First-principles data

Within r2SCAN molecular dynamics, one impact of a neutral 50 eV Ar atom on clean Cu(111) surface (impact at 30° to the surface normal on a slab at 0 K, incoming line at perpendicular distances of 0.53 and 1.92 Å from two uppermost Cu atoms) (remark: one trajectory, not a mean) is found to have a maximum depth d_max of Ar below the topmost host atom (negative above it) of -0.71 Å, a distance of closest approach between the projectile and any Cu atom of 1.27 Å and a maximum recoil energy of any Cu target atom of 31.68 eV.

Within RPBE molecular dynamics, one impact of a neutral 50 eV Ar atom on GaN(0001) with an Cl to top-Ga ratio of 3:4 (normal incidence, b(Cl) = 1.42 Å and b(Ga) = 0.16 Å, with Cl 1.8 Å above and Ga 0.1 Å below the top, T_s = 0 K) (remark: not checked against measurements; one trajectory, not a mean) is found to have a maximum depth d_max of Ar below the topmost host atom (negative above it) of -0.68 Å and a maximum recoil energy of any slab atom of 9.45 eV.

Within r2SCAN molecular dynamics, one impact of a neutral 50 eV Ar atom on Cl-terminated Si(111) (one Cl per surface Si atom) (impinging along the normal, aimed 0.1 Å from the highest Si, with the line 0.10 Å from an Cl atom 2.1 Å over the top and 0.10 Å from an Si atom in the top level, surface at 0 K) (remark: the slab is thin for this impact; one trajectory, not a mean) is found to have a maximum depth d_max of Ar below the topmost host atom (negative above it) of -2.98 Å.

Within r2SCAN molecular dynamics, one impact of a neutral 35 eV Ar atom on bare Si0.5Ge0.5(100), with buckled dimers (p(2×2)) (incident along the normal, aimed at a point 0.1 Å from the highest Si atom, on a line that passes 0.10 Å from Si 0.9 Å below the top and 1.97 Å from Ge 3.1 Å below the top, slab at 0 K) (remark: the slab is thin for this impact; one trajectory, not a mean) is found to have a maximum depth d_max of Ar below the topmost host atom (negative above it) of 0.10 Å.

Within PBEsol molecular dynamics, one impact of a neutral 15 eV Ar atom on self-supported h-BN sheet one atomic layer thick (incident along the normal, aimed at a point 0.1 Å from the highest B atom, on a line that passes 0.10 Å from B at the top and 1.38 Å from N at the top, slab at 0 K) (remark: not checked against measurements; one trajectory, not a mean) is found to have a maximum depth d_max of Ar below the topmost host atom (negative above it) of -1.10 Å and a maximum recoil energy of any slab atom of 2.30 eV.

One impact of a neutral 15 eV Ar atom on reconstructed adsorbate-free β-Si3N4(0001) (incident normally, aim point 0.1 Å from the uppermost atom, N, path passing top-level N at 0.10 Å and Si 0.6 Å below the top at 1.47 Å, slab at 0 K) was studied in r2SCAN molecular dynamics (remark: one trajectory, not a mean), where its maximum depth d_max of Ar below the topmost host atom (negative above it) equals -0.79 Å, its distance of closest approach between the projectile and any N atom equals 1.82 Å, its distance of closest approach between the projectile and any Si atom equals 2.34 Å, its maximum recoil energy of any Si target atom equals 0.71 eV and its maximum recoil energy of any N target atom equals 6.52 eV.